Computed values

(0001) face of beta-Si₃N₄ bearing 6.0 NH₂ and 6.0 NH species per square nanometre, C atom (in C8H10O2Ru; bonded to 3 H and C; one of 2 alike) of the adsorbed product of the step Ru(dmbd)(CO)3 → Ru(dmbd)(CO)2* + CO (dmbd = 2,3-dimethylbutadiene), 0.67 nm⁻² coverage by PBEsol ΔSCF on r²SCAN+rVV10 geometries (remark: its lab check passed, but had no case like this; the product may have lower forms) => C 1s binding energy (referenced to the vacuum level of the adsorbate-free surface, calibrated to one measured line) 289.25 eV
methylated amorphous SiO2 (a model of SiOCH), with 2.8 Si-CH3 and 1.4 OH per nm², reaction OH* + OctSH → C8H17S* + H2O (OctSH = 1-octanethiol), 2.90 nm² cell by HSE06-D3(BJ)//r²SCAN+rVV10 (remark: r2SCAN+rVV10 missed its lab check on barriers; one patch of a glass that a learned potential made; the slab may have a lower form) => activation barrier relative to the adsorbed state 1.60 eV, apparent barrier (transition state vs. separated reactants) 0.58 eV
Al3Sc [Pm-3m], Mg on Al's site at the antiphase boundary on (111), with a shift of 1/2[1-10] by RPBE on rescaled r²SCAN geometries (VASP) (remark: not checked against measurements) => segregation energy at the site closest to the fault plane (negative = bound) 0.079 eV, E_seg at the most stable site near the fault, negative for binding -0.238 eV
amorphous In-Ga-Zn oxide (In:Ga:Zn = 1:3:2), O atom (bonded to 2 In and 1 Zn; 3.84 Å from the defect) at an O vacancy (charge 0; the missing O was bonded to 2 In and 1 Ga; nearest metals Ga at 1.6 Å, In at 1.7 Å, In at 2.2 Å, Zn at 2.7 Å and Ga at 2.7 Å) by DFT (r2SCAN) (remark: such values missed their lab check; a learned potential made the glass) => ¹⁷O NMR quadrupolar coupling parameter C_Q -2.37 MHz, asymmetry parameter of the nuclear quadrupole interaction 0.62
oxidative addition reaction MoCl₄ + CH₃OH → MoH(CH₃O)Cl₄ in the gas phase by transition-state theory with Eckart tunneling on CCSD(T)//ωB97X-D3(BJ) (remark: the same calculation in ωB97M-V missed its lab check on rates; needs a change of spin, so may be far slower; may be far slower at low pressure; a path in another spin may be far faster; its basis overbinds saddles with such heavy atoms, so the barrier is probably too low) => log₁₀ k∞ at 100 °C (singlet PES, k∞ in cm³ molec⁻¹ s⁻¹) -39.8, log₁₀ k∞ at 200 °C (singlet PES, k∞ in cm³ molec⁻¹ s⁻¹) -34.5, log₁₀ k∞ at 300 °C (singlet PES, k∞ in cm³ molec⁻¹ s⁻¹) -30.9, log₁₀ k∞ at 400 °C (singlet PES, k∞ in cm³ molec⁻¹ s⁻¹) -28.4
tetragonal WSi₂ [No. 139], randomly distributed Si_W substitutional defects, W-site fraction 10%, overall site fraction 3.2/100 by DFT (PBEsol) => typical W–W NN distance 3.19 Å, typical distance d(W–Si) to the closest Si atom 2.59 Å, typical Si–Si NN distance 2.58 Å
trisilylamine adsorbed on fluorinated β-Ga2O3(010), with 2.9 terminal F and 8.7 bridging F per nm², coverage 0.73 per nm², reacted: split into Si3NH8F (with F from the surface, on Ga) and H (on Ga), 1 Si-H bond opened by ωB97M-V//r²SCAN+rVV10 (remark: not checked against measurements; the surface is metastable, as it has a lower form; other products may be lower) => energy change on reactive adsorption of the gas-phase molecule (negative if exothermic) -1.92 eV
CH₃CH₂CHC on a NiSi(010) surface terminated by both Ni and Si atoms (indexed with b < a < c) by optB88-vdW//rev-vdW-DF2 (remark: the same calculation in rev-vdW-DF2 missed its lab check) => formation energy referenced to gas-phase CH₄ and H₂ 2.73 eV
the reaction Al(CH3CH(CH2)CH3)I2* → AlI2* + CH3CH(CH2)CH3* on Al-terminated Al3Ti(110) by rev-vdW-DF2 => TS Al···C distance (bond cleavage) 2.20 Å, TS imaginary mode frequency with a frozen slab (absolute value) 28 cm⁻¹, net Bader charge of the adsorbate at the transition state -1.20 e, ZPE correction to Ea,fwd -0.03 eV
a-InGaZnO₄ at a low density of 5.24 g/cm³, O atom (neighbours Ga at 1.82 Å (which has 3 O), Zn at 1.89 Å (4 O), Zn at 1.94 Å (4 O); 2.87 Å from the defect) at interstitial H (charge -1; as H on metal; nearest metals Ga at 1.6 Å, Zn at 3.1 Å, Zn at 3.2 Å, Ga at 3.2 Å and Zn at 3.3 Å) by DFT (r2SCAN) (remark: not checked against measurements; a learned potential made the glass; usually not the lowest form at this charge; without the cell's charged background, about 0.2 eV higher per unit of positive charge; with the core hole its sign may differ) => initial-state O 1s core-level shift (CLS) from the mean O binding energy in the defect-free film -0.83 eV, initial-state O 1s core-level binding energy shift relative to the same atom in the defect-free structure -0.47 eV
polar orthorhombic Hf₀.₅Zr₀.₅O₂ (space group 29) with cation-site Gd at 6.25% and compensating O vacancies on 1.56% of the O sublattice, (001) thin film, in-plane biaxial strain -2%, one Hf₁₅Zr₁₅Gd₂O₆₃ quasirandom supercell, homogeneous ferroelectric switching along the Pbcm path in which O²⁻ penetrates the cation planes by DFT (LDA) (remark: not checked against measurements) => energy of the switched state relative to the initial state, with the dopant sites unchanged 2.5 meV per formula unit, ferroelectric polarization Ps along c, half of the total reversal 2P_s 66.5 μC/cm²
Al-doped SiGe (F-43m, 6.25% of Si sites substituted, 1.5×10²¹ cm⁻³), chemically ordered alloy, periodic neutral impurities, r2SCAN lattice of the undoped host, spin-orbit coupling neglected by DFT (r2SCAN) (remark: not checked against measurements) => doped-to-undoped band velocity ratio at the Fermi surface, corrected for supercell band folding 0.98, spectral weight retained by the unfolded band at EF 83 %, Al band character at EF 4.5 %, site-projected band weight at the Fermi surface (replaced atom, before doping) 2.5 %